{"compound": "CsCaCO3F", "space_group": "P-6m2", "method": "mBJ", "CBM effective mass [m_0]": 1.57}
{"compound": "Ba2SrPbTe4", "space_group": "P2/m", "method": "r2SCAN", "remark": "doubtful", "CBM effective mass [m_0]": 0.41}
{"compound": "GaVO4", "space_group": "P2/c", "method": "PBEsol", "CBM effective mass [m_0]": 1.48}
{"compound": "Cs2SeN2", "space_group": "R-3m", "method": "LDA", "CBM effective mass [m_0]": 0.81}
{"compound": "Na2SrPbCl6", "space_group": "R3", "method": "rev-vdW-DF2", "CBM effective mass [m_0]": 1.16}
{"compound": "Cs2LiIrCl6", "space_group": "Fm-3m", "method": "SG4", "CBM effective mass [m_0]": 0.77}
{"compound": "CsAsN2", "space_group": "Fd-3m", "method": "LAK", "CBM effective mass [m_0]": 0.18}
{"compound": "BaMgAu2V2O8", "space_group": "P-3", "method": "r²SCAN+D3(BJ)-ATM", "CBM effective mass [m_0]": 0.84}
{"compound": "BaPbW2O8", "space_group": "I-4m2", "method": "PBEsol", "CBM effective mass [m_0]": 1.19}
{"compound": "Cs2SeF2Br2Cl2", "space_group": "Fmmm", "method": "PBEsol", "CBM effective mass [m_0]": 0.66}
{"compound": "In2Al3P4As", "space_group": "Imm2", "method": "r²SCAN+D3(BJ)", "remark": "doubtful", "CBM effective mass [m_0]": 0.34}
{"compound": "CsZnSbBr4Cl2", "space_group": "C2", "method": "r2SCAN", "CBM effective mass [m_0]": 1.26}
{"compound": "Ga2MoWO8F2", "space_group": "P-4m2", "method": "r2SCAN", "CBM effective mass [m_0]": 1.56}
{"compound": "Li4HgN2", "space_group": "R-3m", "method": "PBEsol", "CBM effective mass [m_0]": 0.48}
{"compound": "SrSnSO6", "space_group": "P312", "method": "r²SCAN+rVV10", "CBM effective mass [m_0]": 0.43}
{"compound": "KSnFI2", "space_group": "P2_1/m", "method": "PBEsol+D3", "remark": "doubtful", "CBM effective mass [m_0]": 0.60}
{"compound": "Sn2GeSiO8", "space_group": "C2/m", "method": "LDA", "CBM effective mass [m_0]": 0.24}
{"compound": "CuGaSTe", "space_group": "I2_12_12_1", "method": "PBEsol+D3", "CBM effective mass [m_0]": 0.08}
{"compound": "Be2TeO", "space_group": "Cm", "method": "HLE17", "CBM effective mass [m_0]": 0.84}
{"compound": "Al6P3As2Sb", "space_group": "P3m1", "method": "LDA", "remark": "doubtful", "CBM effective mass [m_0]": 0.36}
{"compound": "KBaGaO3", "space_group": "C2/m", "method": "PBEsol", "CBM effective mass [m_0]": 0.49}
{"compound": "HfGeO4", "space_group": "I41/amd", "method": "HLE16", "CBM effective mass [m_0]": 0.65}
{"compound": "MgCdZnSeS2", "space_group": "C2", "method": "PBEsol", "CBM effective mass [m_0]": 0.16}
{"compound": "La5AuS8", "space_group": "I-4", "method": "TASK", "CBM effective mass [m_0]": 0.74}
{"compound": "Na2SbO3F", "space_group": "I4mm", "method": "r²SCAN+D3(BJ)", "CBM effective mass [m_0]": 0.41}
{"compound": "GaAl4PAs4", "space_group": "Imm2", "method": "r2SCAN", "remark": "doubtful", "CBM effective mass [m_0]": 0.33}
{"compound": "Cs2PdF3Cl", "space_group": "Amm2", "method": "mBEEF", "remark": "doubtful", "CBM effective mass [m_0]": 2.46}
{"compound": "KNa3H2O2Cl2", "space_group": "Pm", "method": "r2SCAN", "CBM effective mass [m_0]": 0.45}
{"compound": "KNaCdTe2", "space_group": "I-4m2", "method": "LDA", "CBM effective mass [m_0]": 0.12}
{"compound": "KTlS2", "space_group": "P-6m2", "method": "r2SCAN", "CBM effective mass [m_0]": 0.34}
{"compound": "Ag2CdSiS3Te", "space_group": "Cm", "method": "PBEsol", "CBM effective mass [m_0]": 0.15}
{"compound": "Cu6TaVTe8", "space_group": "P-4m2", "method": "HSE06", "CBM effective mass [m_0]": 1.63}